| Crystal | Symmetry | Method | Result |
|---|---|---|---|
| BaB2S4 | Cc | r2SCAN | rigidity modulus 17.5 GPa; modulus of elasticity in tension 44.4 GPa; Poisson's ratio ν 0.27; density 3.15 g/cm^3; K 27.5 GPa; universal elastic anisotropy index 1.9 |
| TaCo3B2 | P6/mmm, #191 | r2SCAN | computed band gap in the presence of spin-orbit coupling 0.00 eV |